Calculated properties

According to RPBE, diffusion of the pair of substitutional P and a vacancy on Al sites along the Σ3 (112)[1-10] symmetric tilt grain boundary in CsCl-type RhAl (remark: not checked against measurements) has a segregation energy from the same defect in bulk RhAl (negative if bound) of -0.34 eV.